DFT results

formula & symmetry & functional & calculated absorption threshold measured from the band-gap energy [eV] & photon energy at which the direct absorption coefficient reaches 10 μm⁻¹ [eV] & α$_{direct}$ at λ = 589 nm [per μm] & photovoltaic efficiency limit of a 0.5 μm film from direct optical transitions [%] \\
\hline
Ba2 Sr1 Te3 & P$\bar{3}$m1, #164 & r2SCAN+rVV10 shifted to the HSE06 gap & 0.54 & 2.99 & 0.00 & 5.1 \\